According to PET-OMat-S (machine-learned potential), CuAl in P-6m2 has a ΔE relative to Cmcm of 133.0 meV/atom.

According to WC, HfGe₂ (hafnium digermanide) in I4/mmm (remark: doubtful: it includes the strain energy of another functional's geometry) has a ΔE relative to Cmcm of 223.3 meV/atom.